The fluorine–tin complex (F(i)–Sn(Si)) in diamond cubic silicon (charge 0, spin 1/2, about Cs symmetry, nucleus: Si with 4 Si at 2.33 to 2.36 Å, 5.44 Å from the atom with the most spin) was studied in PBEsol on HSE06 geometries (remark: this charge is never the stable one; probably depends on the cell's size; the isotropic part lacks core polarization), where its Si-29 contact hyperfine constant equals -28.7 MHz and its anisotropic ²⁹Si hyperfine constant b (A∥ = a + 2b) equals -1.12 MHz.
Within HSE, F on C's site in 4H-SiC (P63mc) (4H polytype, charge 0, spin 1/2, on the quasi-cubic site of C, about Cs symmetry, nucleus: Si with 4 C at 1.89 to 1.90 Å, 2.65 Å from the atom with the most spin, mean of 2 alike) (remark: the isotropic part lacks core polarization) is found to have a Si-29 contact hyperfine constant of -11.7 MHz and an anisotropic ²⁹Si hyperfine constant b (A∥ = a + 2b) of -1.67 MHz.
The vacancy–magnesium complex (V(O)–Mg(Si)) in low quartz (silica) (charge -1, spin 1/2, about C1 symmetry, nucleus: Si with 3 O at 1.61 to 1.62 Å, with the most spin) was studied in PBEsol on HSE06 geometries (remark: the isotropic part lacks core polarization), where its Si-29 contact hyperfine constant equals -964 MHz and its anisotropic ²⁹Si hyperfine constant b (A∥ = a + 2b) equals -50.2 MHz.
Within r²SCAN on HSE06 geometries, an iron interstitial defect in beta-silicon nitride (#176) (charge +2, spin 2, about Ci symmetry, nucleus: Si with 4 N at 1.70 to 1.77 Å, 2.84 Å from the atom with the most spin, mean of 2 alike) (remark: the isotropic part lacks core polarization) is found to have a Si-29 contact hyperfine constant of 0.01 MHz and an anisotropic ²⁹Si hyperfine constant b (A∥ = a + 2b) of -0.63 MHz.